Simulation summary

1. C16H13BrN2O2 (P-1): r2SCAN+rVV10 effective mass m$_n$* for electrons 12° away from [01−1] 6.7 m0, effective mass of electrons at an angle of 19° to the normal of the (100) plane 22 m0